Calculated properties

Crystal & Symmetry & Case & Functional & Remark & Result \\
\hline
Ti₂AlCuO₆ & R3, No. 146 & under uniaxial strain of -3% in the [1-100] direction & r²SCAN & - & elastic strain energy 7.122 meV per atom; σ (uniaxial, tension positive) -7.799 GPa \\
Sr₂NCl & R-3m, No. 166 & +2% (0001) biaxial strain & CHGNet 0.3.0+D3(BJ) (machine-learned potential) & - & min. optical phonon freq. at Γ (imag. as negative) 78.43 cm⁻¹ \\
Cr₇W & P2/m, No. 10 & - & PBEsol & - & formation energy 0.1 eV per atom \\
Ir₂Y & Fd-3m, No. 227 & in the YAl₂ lattice & MACE-MPA-0 (machine-learned potential) & - & min. optical phonon freq. at Γ (imag. as negative) 21.00 cm⁻¹ \\
PtCuAl & F-43m & - & r2SCAN+rVV10 & - & mean density of states in a window of roughly ±0.2 eV centred on EF 0.386 states/eV per atom; mean Fermi speed 9.373 10⁵ m/s \\
GeHfCSn & P3m1, No. 156 & - & WC & doubtful: it includes the strain energy of another functional's geometry & formation energy 0.4 eV per atom \\
Na3V3CrO8 & C2/m & - & PBE+U & - & formation energy -2.3 eV per atom \\
InPbSi & P63/mmc & on the lattice of LiPbSi & LAK & - & mean density of states in a window of roughly ±0.2 eV centred on EF 0.395 states/eV per atom \\